DFT results

PBEsol gives neutral Ta on the W site in TaNbWMo (Cmm2) (36-atom host supercell, chemical potentials taken from the elemental phases) a defect formation energy of 0.02 eV. r2SCAN predicts that Sr₅Zn₂ (C2/c) has an a-axis lattice constant of 18.84 Å, a lattice parameter b of 7.569 Å, a unit-cell edge length c of 8.299 Å, a ρ_calc of 3.221 g/cm3, an average nearest-neighbor distance of 3.286 Å and a β (conventional cell) of 97.66 degrees. SCAN+rVV10 predicts that BaNi₂Cu₃ (Cmcm) has a mean density of states in a window of roughly ±0.4 eV centred on EF of 0.718 states/eV per atom. PBEsol predicts that Ge replacing Pt in L12 FePt₃ (1 in every 24 substituted) (remark: not the ground state) has a substitution energy E_sub of -0.10 eV. HSE06 gives Au₄In₃Sb₃ (P3m1) a calculated band gap Eg of 0.00 eV. PET-OMAD-S (machine-learned potential) predicts that TiZn2Al5 (P-1) has a cell volume per atom of 15.5 Å^3/atom. HSE06 gives TaNbMoMn(110) (P4mm) (t_film = 11.0 Å) (remark: doubtful: it includes the strain energy of another functional's geometry) a surface energy of 3.03 J/m2. N12 gives neutral Nb on the Zn site in Nb₂Rh₉Zn (P4/mmm) (supercell of 48 atoms) a mean density of states in a window of roughly ±0.4 eV centred on EF of 0.839 states/eV per atom. r2SCAN gives Ag₂AlF₅(100) (Immm) (t_film = 9.2 Å) a calculated min. direct gap of 1.929 eV. r2SCAN gives the (11-20) surface of BaAuGa2 (R-3m) (4.4 Å film) an average nearest-neighbor distance of 2.829 Å, a film thickness measured between the outermost atomic centers of 2.460 Å and a separation of the closest pair of atoms of 2.584 Å. HSE12s predicts that NiCN₂ (Cmcm) (remark: doubtful) has a calculated largest gap near EF of 3.959 eV and a calculated highest occupied to lowest unoccupied eigenvalue gap of 3.959 eV. LDA gives neutral Pd on the Sc site in Sc₂PtPd (Fm-3m) (supercell of 32 atoms) a mean density of states in a window of roughly ±0.4 eV centred on EF of 0.620 states/eV per atom. HSE06 gives the (001) surface of CsLiI2 (Immm) (8.6 Å film) a calculated min. direct gap of 4.483 eV. DD-r²SCANH predicts that the neutral N self-interstitial in InAl₇N₈ (Cm) (supercell of 32 atoms) (remark: doubtful) has a calculated largest gap near EF of 3.002 eV. WC gives Li₃In₂(10-11) (R-3m) (t_film = 11.7 Å) an E_vac − EF of 3.35 eV. PBEsol gives ZrIrPdAl(110) (F-43m) (t_film = 9.0 Å) a surface energy of 1.67 J/m2. AM05 predicts that HfNb₂Sb(001) (Cmcm) (t_film = 7.1 Å) has an E_vac − EF of 3.54 eV. r2SCAN predicts that Pd₂AuCu₂ (Cmcm) has an E_form of -0.14 eV atom⁻¹. LDA gives Co replacing Ru in rutile-type RuO₂ (25% Co doping) a mean density of states in a window of roughly ±0.4 eV centred on EF of 0.594 states/eV per atom. PBEsol predicts that Ni₅Cu (P-6m2) has an a-axis lattice constant of 2.452 Å, a unit-cell edge length c of 12.15 Å, a ρ_calc of 9.376 g/cm3, an average nearest-neighbor distance of 2.451 Å and a separation of the closest pair of atoms of 2.451 Å. PBEsol predicts that O replacing S (5-fold site) in Na₂PdS₂ (Cmc2₁) (1 in every 20 substituted) has a substitution energy E_sub of 0.01 eV. PBEsol predicts that Nb replacing Ti (site 2 of 2) in TiTaRu₂ (Cmmm) (1 in every 6 substituted) has a mean density of states in a window of roughly ±0.4 eV centred on EF of 0.832 states/eV per atom. r2SCAN gives Ca replacing Er in ErPd₂Si₂ (I4/mmm) (1 in every 5 substituted) a mean density of states in a window of roughly ±0.4 eV centred on EF of 0.870 states/eV per atom, a spin polarization around the Fermi energy of -46.41 %, a total spin magnetic moment of the cell of 11.58 μB and a highest spin magnetic moment among all atomic sites of 2.843 μB. r2SCAN predicts that Ag replacing Cu (next to 8 Cu and 4 Rh) in RhNiCu₆ (P4/mmm) (1 in every 24 substituted) has a mean density of states in a window of roughly ±0.4 eV centred on EF of 0.735 states/eV per atom.